Computed values

With LAK on r2SCAN geometries, we obtain for an O atom (neighbours Ga at 1.87 Å (which has 4 O), Ga at 1.91 Å (4 O), Zn at 1.94 Å (4 O); 2.72 Å from the defect) at an O vacancy holding one H (charge 0; as H on metal; the missing O was bonded to 2 Ga and 1 Zn; nearest metals Ga at 1.6 Å, Zn at 1.8 Å, Ga at 3.0 Å, Zn at 3.3 Å and Ga at 3.4 Å) in amorphous ternary oxide containing gallium and zinc in a mole ratio of 2 to 1 (remark: not checked against measurements; a learned potential made the glass; this form is never the stable one in HSE06) an isotropic ¹⁷O hyperfine coupling of -117 MHz, a principal ¹⁷O hyperfine value (smallest in size) of -103 MHz, a principal ¹⁷O hyperfine value (middle in size) of -103 MHz and a principal ¹⁷O hyperfine value (largest in size) of -145 MHz.